DFT results

compound; space group; case; theory; remark; result; experiment
Sb4Se3Te3; -; freestanding sheet; PBE; -; electron effective mass m* 0.11 m₀; -
Zr2WHfSi4; Pm; -; PBE; doubtful: it includes the strain energy of another functional's geometry; formation enthalpy -0.64 eV per atom; -
SrSn2Si2; P-3m1; +2.25% uniaxial strain along [0001], other dimensions held; PBE; -; "E_strain 2.129 meV/atom; uniaxial stress (tension positive) 1.165 GPa"; -
Cd2TeSe; Cm; -; PBEsol; -; harmonic mean of the directional hole effective masses 0.123 m₀; -
WReS2Se2; P-6m2; +1.6% biaxial strain in the (11-20) plane; PBE+D3(BJ); -; strain perpendicular to the (11-20) plane -0.297 %; -
InS; C2/m; +1% biaxial strain in the (001) plane; WC; -; electron effective mass m* 0.25 m₀; unstrained InS (orthorhombic, Pnnm): electron mass 0.4 m_e
InGa3Te2Se2; P3m1; at 4 GPa; r2SCAN; -; calculated bandgap energy 0.50 eV; -
BaSrTi2O6; Cm; +0.8% biaxial strain in the (010) plane; PBEsol; -; "E_strain 1.200 meV/atom; average of the two in-plane principal stresses (tension taken as positive) 2.218 GPa"; -